First-principles data

When InGaAl2BP5 (Cm) is calculated with r2SCAN, the harmonic mean of the directional hole effective masses is 0.413 m₀. When GeSi13 (Cm) (ε_[010] = +0.8%, uniaxial) is calculated with GFN1-xTB (tight binding), the harmonic mean of the directional hole effective masses is 0.291 m₀. We ran r2SCAN on tetragonal AgGaS2 and found that its harmonic mean of the directional hole effective masses is 0.531 m₀. When Pb2HfTiO6 (Fm-3m) is calculated with r2SCAN, the harmonic mean of the directional hole effective masses is 0.478 m₀.